Calculated properties

low-density amorphous structure of InGaZnO₄ at 5.24 grams per cubic centimetre, O atom (bonded to 1 In and 2 Ga at 1.86 to 2.24 Å), defect-free, quenched sample 2 / HSE06 on r2SCAN geometries (remark: such values missed their lab check; a learned potential made the glass) / electric quadrupole coupling constant C_Q of the O-17 nucleus 4.19 MHz